Calculations on CaPb₂SnTe₄ (space group P4/mmm, tetragonal) with DFT-PBEsol yield a lowest optical phonon at the zone centre (negative if imaginary) of 23.64 cm⁻¹.
With DFT-PBEsol, we obtain for In2GaAlAs3P (space group Cm) (+2% biaxial strain in the (001) plane) a lowest optical phonon at the zone centre (negative if imaginary) of 51.71 cm⁻¹.
Calculations on barium hexafluoroplumbate(IV) (space group R3̄, rhombohedral) (+6.75% shear deformation between [11̄00] and [0001]) with DFT-r2SCAN yield a lowest optical phonon at the zone centre (negative if imaginary) of 84.81 cm⁻¹, a mean electronic relative permittivity of 2.587 and a long-wavelength refractive index (mean over directions) of 1.608.
With DFT-PBEsol, we obtain for Mg₆Al₂N (space group Fm3̄m, cubic) (in the unit cell of Mg₆In₂N) a lowest optical phonon at the zone centre (negative if imaginary) of 100.4 cm⁻¹.
With SevenNet-0 (machine-learned potential), we obtain for strontium monoaluminate (space group Ama2, orthorhombic) a lowest optical phonon at the zone centre (negative if imaginary) of 29.14 cm⁻¹.
With DFT-r2SCAN, we obtain for KNa₄CuO₂Se (space group P4/mmm, tetragonal) (uniaxially strained by +3% along [001], zero transverse strain) a lowest optical phonon at the zone centre (negative if imaginary) of 70.06 cm⁻¹, a mean electronic relative permittivity of 3.330 and a long-wavelength refractive index (mean over directions) of 1.825.
Calculations on Pd2CuAl3 (space group P4/mmm) with DFT-HSE06 yield a lowest optical phonon at the zone centre (negative if imaginary) of 89.99 cm⁻¹.
With DFT (LDA), we obtain for NaInRuH6 (space group P312) a lowest optical phonon at the zone centre (negative if imaginary) of 98.93 cm⁻¹, a mean electronic relative permittivity of 5.008, a long-wavelength refractive index (mean over directions) of 2.238 and a birefringence (extraordinary less ordinary index) of -0.628.
Calculations on GaCl₂Br (space group C2/m, monoclinic) (at 4.5 GPa) with HSE06+D3 yield a lowest optical phonon at the zone centre (negative if imaginary) of -25.80 cm⁻¹.
Calculations on Ga₂Hf₂O₇ (space group C2/m, monoclinic) with DFT-PBEsol yield a lowest optical phonon at the zone centre (negative if imaginary) of -88.08 cm⁻¹, a mean electronic relative permittivity of 4.419 and a long-wavelength refractive index (mean over directions) of 2.102.
Calculations on LiSb₃O₄Cl₂ (space group Amm2, orthorhombic) with DFT-HSE06 yield a lowest optical phonon at the zone centre (negative if imaginary) of 75.71 cm⁻¹.
With PET-MAD-S 1.6+D3(BJ) (machine-learned potential), we obtain for gallium monoselenide (space group C2/m, monoclinic) (in the unit cell of GaTe) a lowest optical phonon at the zone centre (negative if imaginary) of 52.62 cm⁻¹.